We ran r2SCAN meta-GGA on La2NiB10 (Pbam) and found that its absorption cross section per unit volume of a small sphere in water from 400 to 700 nm is 17 μm²/μm³ and its absorption cross section per unit volume of a small sphere in water from 700 to 1350 nm is 8.0 μm²/μm³.
We ran HSE06 hybrid DFT on perovskite CrPuO3 and found that its calculated minimum direct band gap is 2.60 eV.
When HoWC2 (Pnma) is calculated with r2SCAN meta-GGA, the imaginary part of the interband dielectric function at 0.5 eV is 53, the imaginary part of the interband dielectric function at 0.75 eV is 38, the imaginary part of the interband dielectric function at 1 eV is 23, the imaginary part of the interband dielectric function at 1.25 eV is 13, the imaginary part of the interband dielectric function at 1.5 eV is 12 and the imaginary part of the interband dielectric function at 2 eV is 19.
We ran r2SCAN+rVV10 on BaPd2Sb (Pmmn) and found that its absorption cross section per unit volume of a small sphere in water from 400 to 700 nm is 23 μm²/μm³ and its absorption cross section per unit volume of a small sphere in water from 700 to 1350 nm is 8.4 μm²/μm³.
We ran HSE06 hybrid DFT on C24H32Lu2O22 (P-1) and found that its calculated minimum direct band gap is 4.23 eV and its calculated Eg^SOC is 4.17 eV.
We ran r2SCAN meta-GGA on ruthenium-99 Mössbauer spectra of Ca2ZrRuO6 (P21/c) and found that its isomer shift (IS) at the Ru site relative to Ru metal is -0.26 mm/s, its quadrupolar coupling constant at the Ru nucleus is 1.30 mm/s, its electric field gradient (EFG) Vzz at ruthenium nuclei is 16.8 ×10²¹ V/m² and its Ru-site field-gradient asymmetry parameter is 0.36.
When Sr2PdCu3As4 (P-4m2) is calculated with r2SCAN meta-GGA, the ħω_p (intraband, unscreened) is 4.34 eV, the minimum Drude plasma frequency over polarization directions is 3.01 eV, the lowest bulk plasmon energy is 14.57 eV, the LSPR quality factor −ε′/ε″ (λ = 633 nm) is 0.47, the percentage of solar radiation absorbed by an opaque slab is 43 % and the light transmittance τv of a 10 nm layer is 58 %.
When HfZrAsP (P63mc) is calculated with r2SCAN meta-GGA, the ΔHf is -1.4 eV/atom.
We ran r2SCAN+rVV10 on Ca6AsP2Br3 (C2/m) and found that its energy offset between the first and second valence bands is 0.00 eV.
We ran r2SCAN meta-GGA on BaCu(SeO3)2 (Pmn21) and found that its 44 component of the elastic stiffness tensor in Voigt notation is 25.6 GPa, its 55 component of the elastic stiffness tensor in Voigt notation is 25.0 GPa and its 66 component of the elastic stiffness tensor in Voigt notation is 23.5 GPa.
We ran r2SCAN meta-GGA on Y2AlGe6 (C2/m) (remark: metallic, and in good metals electrons carry most of the heat) and found that its B/G ratio is 1.97, its longitudinal speed of sound is 4.85 km/s, its shear sound velocity is 2.67 km/s, its Debye-averaged speed of sound is 2.97 km/s, its θD is 325 K and its minimum lattice thermal conductivity κ_min is 0.76 W/(m·K).
When RbPdIrO6 (P312) is calculated with HSE06 hybrid DFT, the calculated minimum direct band gap is 0.78 eV.
When Li3MnSbO6 (C2) is calculated with r2SCAN+U, the 2p-projected electron count per O site in the occupied bands is 5.1 and the VBM-referenced center of mass of the occupied O 2p partial DOS is -2.06 eV.
When antimony-121 Mössbauer spectra of SbP3O9 (C2221) is calculated with r2SCAN meta-GGA, the antimony isomer shift referenced to InSb is -10.50 mm/s, the quadrupolar coupling constant at the Sb nucleus is 9.86 mm/s, the electric field gradient (EFG) Vzz at antimony nuclei is -22.5 ×10²¹ V/m² and the Sb-site field-gradient asymmetry parameter is 0.17.
We ran r2SCAN+U on CsTi(SO4)2 (P-1) and found that its average volume per atom is 16 Å³/atom.
When SrMgRh4 (F-43m) is calculated with r2SCAN meta-GGA, the dNN(Rh–Rh) is 2.63 angstrom, the shortest Mg–Rh bond length is 3.10 angstrom and the shortest Sr–Rh bond length is 3.10 angstrom.